{"formula": "hydroxylated α-cristobalite SiO2(101) (4.9 OH/nm², single silanols)", "case": "etch step (*CH2)(*O)2SiF + CH3F(g) → (*CH2)(*O)SiF2 + *OCH3 (CH3F breaking the Si-O back bond; CH2 in place of one of the site's O neighbours), 1.63 nm² cell", "xc": "rev-vdW-DF2//r²SCAN+rVV10", "remark": "r2SCAN+rVV10 missed its lab check on barriers; a lower path may exist", "activation barrier (from the adsorbed state) [eV]": 3.20, "transition-state energy (relative to the separated reactants) [eV]": 2.80, "reverse barrier [eV]": 1.87}